Computed values

## K2V3O8 (P4bm)
r2SCAN+U results
K0: 39 GPa

## Tl2Ca4Te5 (P-3m1)
r2SCAN results
magnetic moment: 0.00 μ_B/atom

## Al2HfS4 (P6_3/mmc)
r2SCAN+D4 results
V/N: 20.2 Å3/atom

## Ta3V3C (Fd-3m)
r2SCAN results
magnetic moment: 0.00 μ_B/atom

## Cu6Ge5O14(CO4) (P-1)
r2SCAN+U results
crystal density: 3.60 g/cc
E_compound − E_competing phases: 100 meV/atom

## Mg3TeSe2 (Immm)
HSE06 results
calculated band-gap energy: 1.56 eV

## ScSbO4 (I4_1/a)
r2SCAN+rVV10 results
magnetic moment: 0.00 μ_B/atom

## SrPtSi4O10 (P4/ncc), (001) surface
r2SCAN results
ionization potential: 4.01 eV